{"compound": "W_2 on clean β-Si3N4(0001)", "system": "most stable configuration found, no reaction with the surface", "method": "HSE06+D3(BJ)//r2SCAN+rVV10", "remark": "the same calculation in r2SCAN+rVV10 missed its lab check; the intact adatom is only metastable; rests on an intact structure that is metastable against reacting with the surface; the surface is metastable, as it has a lower form; the flat form isn't level", "energy released per atom when isolated adatoms aggregate into the cluster (positive if exothermic) [eV]": -0.16, "energy to remove one atom from the cluster as an isolated adatom [eV]": -0.31}
{"compound": "ZrO2 in the polar orthorhombic Pca2_1 phase", "system": "(101) film, biaxial strain ε = +2%, uniform switching, tetragonal pathway", "method": "r2SCAN", "remark": "the same calculation in r2SCAN+rVV10 missed its lab check; real films switch at far lower fields", "Ec,int from the path's maximum slope, forward direction [MV/cm]": 7.4, "backward intrinsic coercive field (maximum-slope estimate from the switching path) [MV/cm]": 6.2}